crystal & space group & functional & mixing enthalpy with respect to Pm Cd4S2SeTe and Pm Zn4S2SeTe [meV atom⁻¹] \\
\hline
ordered Zn0.5Cd0.5S0.5Se0.25Te0.25 & Pm & PET-MAD-S 1.6 (machine-learned potential) & 15.34 \\